First-principles data

When an O vacancy (charge 0; 1.4 Å into the amorphous SiO2 from the interface; nearest its centre are Si at 1.4 Å, Si at 1.4 Å and O at 2.2 Å) in a stack of SiO2/GaN(1-100) interface is calculated with PBEsol on HSE06 geometries (remark: atoms' shifts narrowly missed their lab check; one small model of the interface), the initial-state Ga 2p XPS shift produced by the defect at a single atomic site 3.4 Å from its center is -0.03 eV, the initial-state O 1s XPS shift produced by the defect at a single atomic site 3.5 Å from its center is 0.05 eV, the initial-state Ga 2p XPS shift produced by the defect at a single atomic site 3.7 Å from its center is 0.00 eV, the initial-state Ga 2p XPS shift produced by the defect at a single atomic site 3.8 Å from its center is -0.02 eV and the initial-state N 1s XPS shift produced by the defect at a single atomic site 3.9 Å from its center is -0.07 eV.